According to DFT-LDA, the Fe-Cu-Co-Pt compound FeCu<sub>2</sub>Co<sub>2</sub>Pt<sub>4</sub> [Cm, No. 8] has a magnetization M of 0.86 μB per atom.
At the r2SCAN meta-GGA level, wurtzite ZnSe [P6<sub>3</sub>mc, No. 186] (uniaxial strain ∥ [11-20]: +3%, transverse dimensions constant) shows an average electron effective mass of 0.12 mₑ. In experiments on unstrained ZnSe (zincblende, F-43m), the electron mass is 0.14 m_e.